Calculated properties

Within harmonic transition-state theory on optB88-vdW//rev-vdW-DF2, SiSiSi(a) → Si₂(a) + Si(a) on the Ru(0001) facet (remark: the same calculation in rev-vdW-DF2 missed its lab check on barriers; an adsorbate's atoms are at most weakly bonded to each other) is found to have a log10 of the forward rate constant in s⁻¹ at 200 °C of 10.6, a log10 of the forward rate constant in s⁻¹ at 300 °C of 10.9, a log10 of the forward rate constant in s⁻¹ at 400 °C of 11.1 and a log10 of the site-normalized backward rate constant in s⁻¹ at unit coverages, 300 °C of 10.5.